First-principles data

TlScTe$_2$ (R-3m)
functional: DFT (PBE)
formation energy per atom: -0.93 eV per atom

Li$_2$CuVS$_4$ (P-42m)
functional: r2SCAN+rVV10
formation energy per atom: -1.03 eV per atom

CsBiFe2O5 (P4/mmm)
functional: r2SCAN+rVV10
formation energy per atom: -1.57 eV per atom

MgTiCu$_2$ (I4/mmm)
functional: r2SCAN meta-GGA
formation energy per atom: -0.07 eV per atom